Within LAK, Bi2Al4O9 (space group Pbam) (-2.25% biaxial strain in the (001) plane) is found to have an electron effective mass m* of 0.58 m₀.
Within PBE, Ge3Si3N8 (space group Pm, no. 6) (-2.4% biaxial strain in the (100) plane) is found to have an electron effective mass m* of 0.38 m₀.